First-principles data

r2SCAN run on TiIr4Al in #216 finished: density of states within about 0.2 eV of the Fermi level = 0.767 states/eV per atom
LDA (VWN) run on Ta2CSi in #59, P = 3 GPa finished: theoretical band gap = 0.00 eV
PBE run on Ge2Sb2Se5 in #8 finished: volume = 27.0 Å³ per atom
LDA run on GeBiInS4, isolated sheet finished: hole mass (harmonic mean over directions) = 0.649 m_e